Relaxed structures from a DFT study of interstitial C near the interface of nitrided SiO2 on the polar faces of 4H-SiC

They can include metastable forms and reference structures, such as a clean host or a free molecule. Learned potentials proposed many of the starting structures, and made any amorphous part.

A periodic cell (C167H6N26O124Si244, charge +1, net moment 1 μB), relaxed in HSE06:
567
Lattice="10.6704 11.089 0 -11.524 11.089 0 -0.4669 -0.38 26.8402" pbc="T T T"
C -3.532 11.79 0.554
C 7.562 11.788 0.561
C 3.288 7.29 0.702
C 0.204 7.944 0.694
C -9.494 13.148 0.733
C 1.603 13.15 0.733
C 2.861 18.382 0.707
C -0.221 19.036 0.692
C -0.968 2.937 0.821
C -4.76 6.519 0.768
C -1.393 14.031 0.817
C -5.187 17.608 0.764
C 1.214 5.058 0.885
N -2.724 8.786 0.909
N 8.373 8.788 0.911
N -5.693 9.567 0.893
N 5.406 9.566 0.893
N -0.553 10.97 0.917
N 10.544 10.97 0.922
N -6.519 12.466 0.947
N 4.58 12.466 0.947
C 0.789 16.15 0.883
N -1.85 5.824 1.032
N -8.648 10.25 0.966
N 2.451 10.249 0.963
N -4.43 14.698 0.99
N 6.668 14.698 0.994
N -7.331 15.373 0.997
N 3.768 15.374 0.998
N -2.277 16.915 1.028
Si -6.071 7.856 1.304
Si 5.026 7.855 1.301
Si 1.992 8.549 1.343
Si -1.052 9.287 1.31
Si -3.995 10.008 1.27
Si 7.103 10.008 1.274
Si -1.794 12.224 1.321
Si 9.303 12.222 1.328
Si 1.564 19.64 1.348
Si -1.478 20.377 1.313
Si 0.765 3.331 1.443
Si 2.945 5.517 1.442
Si -3.052 7.077 1.421
Si -6.959 10.759 1.383
Si 4.139 10.758 1.381
Si -9.947 11.413 1.379
Si 1.15 11.413 1.373
Si -4.843 12.992 1.361
Si 6.256 12.992 1.366
Si -7.765 13.678 1.382
Si 3.334 13.679 1.38
Si 0.339 14.423 1.44
Si -2.751 15.228 1.445
Si 2.519 16.608 1.442
Si -3.479 18.167 1.42
Si -2.322 4.136 1.451
Si -0.161 6.248 1.483
Si -5.683 15.868 1.451
Si 5.416 15.869 1.453
Si -0.588 17.341 1.48
C -6.106 7.775 3.216
C 4.991 7.775 3.214
C 1.99 8.496 3.24
C -0.974 9.238 3.22
C -3.971 10.031 3.197
C 7.127 10.03 3.201
C -1.843 12.224 3.223
C 9.255 12.223 3.231
C 1.563 19.587 3.244
C -1.4 20.329 3.225
C 0.745 3.334 3.309
C -2.268 4.088 3.317
C 2.881 5.565 3.309
C -0.122 6.287 3.332
C -3.122 7.058 3.293
C -6.958 10.734 3.267
C 4.141 10.734 3.265
C -9.948 11.469 3.267
C 1.15 11.468 3.26
C -4.817 12.946 3.252
C 6.284 12.946 3.255
C -7.813 13.681 3.276
C 3.286 13.682 3.273
C 0.317 14.426 3.304
C -2.697 15.18 3.309
C -5.671 15.92 3.316
C 5.428 15.92 3.317
C 2.454 16.656 3.308
C -0.549 17.381 3.33
C -3.549 18.149 3.294
Si -2.263 10.487 3.848
Si 0.297 1.605 3.896
Si 2.451 3.831 3.923
Si -0.552 4.561 3.933
Si -3.543 5.33 3.933
Si 4.58 6.066 3.916
Si 1.588 6.786 3.915
Si -1.411 7.536 3.91
Si -4.401 8.3 3.87
Si 6.695 8.301 3.871
Si -7.391 9.007 3.874
Si 3.707 9.006 3.872
Si 0.719 9.738 3.875
Si 8.835 10.487 3.857
Si -5.25 11.231 3.886
Si 5.849 11.231 3.887
Si -8.239 11.96 3.903
Si 2.859 11.96 3.896
Si -0.13 12.695 3.885
Si -3.122 13.445 3.89
Si 7.978 13.442 3.901
Si -6.1 14.18 3.906
Si 5.002 14.181 3.903
Si 2.026 14.922 3.917
Si -0.982 15.655 3.922
Si -3.971 16.421 3.929
Si 4.155 17.154 3.916
Si 1.161 17.878 3.917
Si -1.838 18.63 3.914
Si 0.292 20.829 3.883
C 0.296 1.608 5.788
C 2.444 3.837 5.807
C -0.552 4.569 5.812
C -3.544 5.326 5.814
C 4.575 6.068 5.804
C 1.582 6.79 5.803
C -1.415 7.532 5.793
C -4.406 8.284 5.778
C 6.689 8.286 5.78
C -7.39 9.005 5.781
C 3.706 9.006 5.78
C 0.722 9.735 5.772
C -2.266 10.48 5.753
C 8.831 10.481 5.763
C -5.251 11.229 5.788
C 5.848 11.23 5.788
C -8.237 11.964 5.796
C 2.861 11.964 5.789
C -0.133 12.699 5.775
C -3.121 13.446 5.78
C 7.982 13.441 5.795
C -6.096 14.186 5.795
C 5.01 14.186 5.789
C 2.019 14.926 5.798
C -0.985 15.666 5.798
C -3.973 16.418 5.809
C 4.15 17.154 5.804
C 1.157 17.881 5.806
C -1.842 18.629 5.8
C 0.296 20.826 5.78
Si 0.733 3.336 6.411
Si -2.268 4.085 6.41
Si 2.873 5.565 6.418
Si -0.133 6.304 6.41
Si -3.123 7.051 6.42
Si -6.106 7.786 6.42
Si 4.989 7.788 6.424
Si 2.002 8.51 6.413
Si -0.987 9.251 6.393
Si -3.972 10 6.405
Si 7.124 10.001 6.411
Si -6.959 10.73 6.413
Si 4.142 10.732 6.405
Si -9.945 11.46 6.399
Si 1.15 11.46 6.381
Si -1.846 12.205 6.372
Si 9.259 12.199 6.397
Si -4.823 12.951 6.413
Si 6.278 12.95 6.42
Si -7.8 13.691 6.412
Si 3.308 13.694 6.393
Si 0.299 14.434 6.384
Si -2.698 15.178 6.4
Si -5.677 15.916 6.422
Si 5.423 15.914 6.425
Si 2.446 16.653 6.417
Si -0.56 17.397 6.407
Si -3.551 18.143 6.419
Si 1.578 19.604 6.423
Si -1.411 20.349 6.412
C -1.854 12.204 8.246
C -1.413 1.105 8.277
C 0.733 3.339 8.294
C -2.275 4.091 8.284
C -5.253 4.823 8.318
C 2.874 5.567 8.3
C -0.138 6.311 8.291
C -3.12 7.046 8.317
C -6.108 7.778 8.313
C 4.985 7.785 8.321
C -9.094 8.512 8.321
C 1.998 8.506 8.312
C -0.988 9.247 8.282
C -3.973 9.995 8.303
C 7.12 9.998 8.309
C -6.96 10.728 8.311
C 4.142 10.732 8.306
C -9.942 11.455 8.279
C 1.15 11.46 8.271
C -4.825 12.955 8.305
C 6.273 12.953 8.315
C -7.795 13.696 8.291
C 3.32 13.7 8.265
C 0.293 14.443 8.259
C -2.703 15.182 8.275
C -5.682 15.916 8.312
C 2.447 16.651 8.3
C -0.565 17.402 8.287
C -3.55 18.139 8.313
C -1.41 20.352 8.306
Si 1.611 13.213 8.803
Si -1.437 13.931 8.845
Si -1.008 2.839 8.863
Si -3.969 3.593 8.939
Si 1.16 5.098 8.889
Si -1.833 5.805 8.933
Si -4.828 6.548 8.945
Si 6.265 6.551 8.945
Si 0.286 8.023 8.945
Si -2.69 8.771 8.938
Si 8.407 8.776 8.938
Si -5.68 9.496 8.944
Si -8.67 10.237 8.95
Si 2.442 10.221 8.908
Si -11.643 10.986 8.929
Si -0.586 10.975 8.86
Si -3.548 11.722 8.924
Si 7.556 11.72 8.936
Si -6.533 12.457 8.933
Si 4.564 12.458 8.941
Si -9.492 13.168 8.883
Si -4.4 14.686 8.928
Si -7.384 15.419 8.947
Si 3.716 15.416 8.95
Si 0.73 16.19 8.883
Si -2.263 16.899 8.924
Si -0.138 19.115 8.943
Si -7.812 7.28 8.954
Si 3.282 7.282 8.962
Si 5.415 9.501 8.958
C 1.628 13.225 10.64
C -1.015 2.837 10.711
C -0.59 10.981 10.743
C -9.48 13.157 10.742
C -1.441 13.927 10.703
C -3.963 3.596 10.835
C 1.162 5.112 10.751
C -1.828 5.801 10.837
C -4.824 6.544 10.842
C 6.265 6.553 10.842
C -2.679 8.781 10.842
C 8.408 8.784 10.832
C -5.683 9.484 10.846
C 2.429 10.22 10.826
C -11.634 10.993 10.832
C -3.541 11.727 10.827
C 7.556 11.725 10.835
C -6.536 12.457 10.828
C -4.392 14.69 10.823
C 0.729 16.194 10.756
C -2.259 16.895 10.826
C -0.149 19.109 10.85
C -7.82 7.268 10.861
C 3.266 7.283 10.879
C 0.274 8.021 10.866
C 5.398 9.498 10.87
C -8.674 10.229 10.86
C 4.555 12.457 10.854
C -7.381 15.422 10.856
C 3.714 15.408 10.87
Si 0.73 3.335 11.135
Si 1.135 11.523 11.11
Si 0.298 14.423 11.132
Si -1.388 1.145 11.426
Si -2.232 4.062 11.436
Si -3.108 7.046 11.438
Si -1.821 12.235 11.41
Si -4.833 12.966 11.429
Si -2.667 15.159 11.418
Si -3.541 18.143 11.429
Si -5.235 4.821 11.478
Si 2.839 5.543 11.491
Si -0.125 6.273 11.49
Si -6.113 7.751 11.491
Si 4.976 7.759 11.504
Si -9.114 8.497 11.478
Si 1.966 8.503 11.504
Si -0.974 9.284 11.476
Si -3.98 10.001 11.452
Si 7.116 10.005 11.46
Si -6.959 10.727 11.455
Si 4.124 10.742 11.5
Si -9.935 11.484 11.494
Si 6.272 12.964 11.451
Si -7.823 13.691 11.455
Si 3.267 13.68 11.483
Si -5.665 15.916 11.474
Si 2.414 16.63 11.487
Si -0.555 17.376 11.471
Si -1.407 20.372 11.463
C 0.735 3.327 12.859
C 1.18 11.68 12.88
C 0.325 14.374 12.874
C -1.363 1.168 13.319
C -3.1 7.056 13.306
C -3.988 10.01 13.341
C 7.118 10.01 13.35
C -6.96 10.712 13.345
C -1.8 12.249 13.33
C -4.847 12.974 13.299
C 6.263 12.973 13.326
C -2.621 15.139 13.337
C -3.527 18.15 13.294
C -2.193 4.047 13.354
C -5.195 4.833 13.388
C 2.826 5.497 13.428
C -0.132 6.245 13.447
C -6.132 7.719 13.413
C 4.963 7.724 13.427
C -9.13 8.484 13.362
C 1.953 8.494 13.416
C -0.977 9.319 13.423
C 4.123 10.717 13.427
C -7.836 13.7 13.362
C 3.252 13.688 13.439
C -5.618 15.921 13.389
C 2.391 16.59 13.426
C -0.555 17.346 13.425
C -1.404 20.397 13.367
C -9.93 11.504 13.48
Si 0.363 1.835 13.878
Si -2.671 2.353 13.928
Si 2.211 3.728 13.877
Si -0.373 4.37 13.893
Si -3.437 5.323 13.921
Si -7.416 8.984 13.921
Si 8.826 10.55 13.929
Si -5.274 11.252 13.942
Si -3.138 13.451 13.908
Si 1.787 14.837 13.898
Si -0.813 15.505 13.861
Si -3.861 16.425 13.914
Si -1.85 18.678 13.948
Si -1.428 7.561 13.978
Si -4.403 8.262 13.97
Si 6.701 8.264 13.973
Si 3.679 8.967 13.981
Si -2.307 10.548 13.967
Si 5.86 11.252 13.98
Si -8.19 11.977 13.996
Si -0.191 13.006 14.007
Si -6.109 14.219 13.986
Si 5.022 14.228 14.017
Si -6.547 5.96 14.055
Si 4.553 5.958 14.057
Si 1.56 6.694 14.107
Si -10.376 9.744 14.058
Si 1.139 17.83 14.078
C 1.196 11.475 14.188
Si 3.019 12.007 14.234
Si 0.673 9.606 14.262
C 0.74 3.285 15.171
C 0.285 14.465 15.198
H -4.387 8.263 15.45
O -3.166 5.424 15.537
H 6.719 8.257 15.453
O -7.615 8.946 15.541
O -3.128 13.285 15.544
O -3.546 16.54 15.521
O -2.625 2.182 15.567
O 3.468 8.871 15.601
O 8.642 10.724 15.571
O -2.552 10.75 15.593
O -7.887 12.061 15.618
O 4.554 5.675 15.695
N -1.594 7.718 15.696
N -5.227 11.513 15.681
N 5.986 11.509 15.719
N -6.153 14.195 15.745
O 4.116 16.751 15.692
N -2.012 18.872 15.658
O 3.399 12.104 15.812
N 5.065 14.231 15.775
N 0.309 20.522 15.801
N 1.627 6.687 15.893
N 1.205 17.891 15.852
N 0.738 9.267 15.952
Si 7.611 11.832 16.205
Si -3.612 11.861 16.19
H 0.725 3.247 16.258
Si -8.968 8.446 16.28
Si -6.477 12.561 16.287
H 0.248 14.443 16.284
Si -2.115 6.252 16.441
Si 2.155 8.297 16.364
Si 4.833 12.613 16.386
Si -2.523 17.415 16.421
O -0.754 5.357 16.694
Si -6.507 15.583 16.735
Si 4.609 15.601 16.748
O -1.151 16.543 16.686
Si -1.045 19.878 16.689
Si -0.64 8.654 16.795
Si 0.596 6.142 17.211
Si 0.19 17.361 17.177
O -4.991 5.208 17.745
O -5.385 16.258 17.699
O -3.292 17.858 17.737
O -0.393 18.785 17.71
O -2.849 6.715 17.77
O -0.003 7.547 17.794
O -8.51 8.436 17.804
O 7.586 11.937 17.784
O -3.613 11.999 17.762
O -7.595 15.023 17.838
O 3.51 14.993 17.82
O -1.735 20.789 17.83
O 2.629 8.246 17.877
O -1.339 9.606 17.889
O -6.631 12.609 17.9
O 4.712 12.697 17.999
Si -4.632 17.427 18.517
O 1.146 5.552 18.639
Si -4.207 6.36 18.556
O 0.734 16.757 18.601
O -5.089 7.708 18.694
O 5.974 7.66 18.69
O 0.266 0.662 18.848
O -0.075 11.677 18.773
Si -7.534 13.676 18.755
Si 3.644 13.675 18.772
O 2.208 12.952 18.888
O -9.019 13.081 18.951
Si -1.058 10.463 19.228
Si -1.503 21.552 19.233
Si -8.618 8.869 19.341
O 2.09 10.314 19.34
O 6.037 10.32 19.291
O -5.025 10.361 19.316
Si 7.217 11.443 19.274
Si -3.878 11.509 19.27
Si 2.497 8.755 19.391
O -9.03 10.429 19.357
Si 1.366 11.749 19.519
Si -9.807 11.835 19.569
Si 5.561 8.82 19.742
Si -5.537 8.868 19.734
O 8.574 10.782 19.805
O -2.475 10.925 19.767
O -4.062 16.888 19.919
O -3.66 5.819 19.966
Si 0.68 6.305 20.049
O 3.976 8.729 20.022
O -7.13 8.807 19.951
Si 0.27 17.474 20.027
O -0.955 6.174 20.145
O 1.443 7.76 20.121
O -4.112 12.847 20.133
O 6.998 12.781 20.145
O -1.366 17.305 20.123
O 1.028 18.93 20.076
O -6.915 13.873 20.223
O 4.164 13.939 20.265
O -0.371 9.819 20.58
O -0.78 20.903 20.568
O -2.177 3.857 20.835
Si -2.294 5.484 20.77
Si -2.705 16.613 20.756
O -2.592 14.988 20.882
O -4.873 8.481 21.143
O 6.271 8.457 21.136
O 1.059 11.926 21.112
O -10.092 11.959 21.17
Si -3.172 2.677 21.339
Si -3.616 13.814 21.345
O 1.181 5.597 21.42
O 0.778 16.764 21.395
Si -6.405 13.706 21.744
Si -10.87 10.683 21.834
Si 0.234 10.705 21.823
Si 4.704 13.709 21.768
O -4.993 14.489 21.887
O 6.136 14.453 21.901
O -2.52 6.061 22.25
O -3.424 10.402 22.15
O 7.615 10.421 22.188
O -6.077 12.174 22.174
O 4.999 12.162 22.164
O -2.954 17.241 22.213
O -2.435 1.827 22.505
Si -4.447 9.212 22.5
Si 6.621 9.204 22.508
O -2.908 12.933 22.505
O -0.964 11.23 22.746
O -0.555 0.05 22.776
O -9.817 9.924 22.802
O 1.262 9.938 22.81
O -7.546 14.21 22.754
O 3.589 14.214 22.799
Si 1.286 5.757 23.02
Si -2.53 11.438 22.995
Si 8.563 11.415 23.02
Si 0.876 16.87 23.001
O 5.314 9.805 23.231
O -5.718 9.832 23.268
O -3.728 8.138 23.419
Si -3.362 6.584 23.502
O 2.329 6.908 23.456
O 7.332 8.157 23.463
Si -6.217 11.333 23.549
Si 4.863 11.318 23.538
O 1.42 15.457 23.529
Si -3.787 17.698 23.497
O 1.92 18.007 23.464
O 1.836 4.361 23.583
O -4.706 5.704 23.691
O -5.112 16.79 23.687
O -0.512 17.201 23.749
O -0.1 6.106 23.761
O -7.775 11.292 23.887
O 3.309 11.302 23.899
Si 3.195 3.655 24.052
Si 2.763 14.762 24.058
Si -9.05 10.363 24.166
Si 2.04 10.363 24.173
O -2.887 11.115 24.559
O 8.223 11.103 24.588
O -6.511 7.33 24.699
O 4.578 7.308 24.674
O 4.216 4.67 24.786
Si -5.808 5.876 24.847
Si 5.298 5.863 24.835
O -2.462 6.528 24.823
Si -8.107 7.528 24.804
Si 2.985 7.517 24.792
O 5.736 11.934 24.776
O -5.368 11.968 24.793
O 3.759 15.791 24.806
O -2.872 17.625 24.805
O 2.554 9.048 24.929
O -8.541 9.056 24.941
Si -0.976 6.043 25.117
O -10.003 11.231 25.131
O 1.092 11.231 25.143
O -8.858 13.618 25.086
O 2.22 13.64 25.087
Si -1.389 17.14 25.106
O -0.042 2.169 25.235
O -0.471 13.259 25.232
O -2.818 2.359 25.37
O -3.239 13.457 25.366
O -1.122 4.467 25.495
Si 7.189 11.945 25.523
Si -3.905 11.957 25.516
O -1.538 15.564 25.489
Si 1.435 1.657 25.695
Si 1.004 12.75 25.697
Si -1.358 2.907 25.844
Si -1.781 14.006 25.841
O 2.547 6.711 26.139
O -0.297 7.136 26.145
O 2.115 17.807 26.144
O -0.719 18.232 26.14
O -4.987 5.883 26.229
O -5.415 16.976 26.224
H 0.787 4.681 26.636
H 0.363 15.776 26.634
